Simulation summary

crystal	space group	system	theory	remark	electric quadrupole coupling constant of strontium-87 [MHz]
polar orthorhombic hafnium dioxide	Pca21, orthorhombic	Ta(Hf)-Sr(Hf) pair, charge -2, spin 1/2, about C1 symmetry, nucleus: Sr with 8 O at 2.27 to 3.05 Å, part of the defect, 3.7 Å from the atom with the most spin	DD-PBE0 on HSE06 geometries	the electron may be partly the host's own; the sign means little, as η is near 1	-45.8